First-principles data

| compound | space group | system | functional | remark | result |
|---|---|---|---|---|---|
| IGZO (InGaZnO4) | P2/m, monoclinic | F interstitial, cation-ordered structure, total magnetic moment 3 μB for q = +2 and 2 μB for q = +1, metastable configuration at q = +1 | DD-r2SCAN + one-dimensional multiphonon theory with HSE06 coupling | the same atoms are lower as another defect; from an extrapolated curve; such values missed their lab check badly, and real capture can be far faster | direct nonradiative multiphonon hole capture cross section at room temperature, initial charge state +1 6.8e-19 cm² |
| α-cristobalite SiO2(101) slab with 4.9 single Si–OH groups per square nanometer of surface | - | reaction O-GaMe2* + O → O-GaMe(CH2)* + OH (hydrogen abstraction by a radical; following O-H* + GaMe3 → O-GaMe2* + CH4; the grafted Ga is bonded to one O and one OH of the surface), cell area 1.63 nm² | RPBE//r2SCAN+rVV10 | not checked against measurements; no other adsorption site was searched | ΔE_ads of the pre-reaction complex (negative when bound) -0.29 eV |